When rock-salt sodium hydride is calculated with DFT (PBE), the calculated E_g is 3.76 eV.